Computed values

Calculations on Co4FeHf in F-43m with r2SCAN yield a magnetisation of 1.35 T and a spin polarisation at Fermi level of -30 %.
With r2SCAN, we obtain for AgCuNi2N in P4/mmm a log moment slope with log volume of 3.74 and a hydrostatic bulk modulus of 191 GPa.
With r2SCAN, we obtain for TaAmSr2O6 in P2_1/c a mean Bader charge (Sr) of 1.61 e, a mean Bader charge (Am) of 2.05 e, a mean Bader charge (Ta) of 2.99 e and a mean Bader charge (O) of -1.38 e.
Calculations on VPS4 in P-1 with HSE06 yield a calculated least direct gap of 2.43 eV.